Computed values

formula	space group	method	BSE energy of the first d-d exciton [eV]
orthorhombic chromium orthovanadate	-	the spin-polarised Bethe-Salpeter equation (on G0W0's levels from HSE06)	1.96
CaCu3Sn4O12	Im-3	the spin-polarised Bethe-Salpeter equation (on G0W0's levels from HSE06)	1.40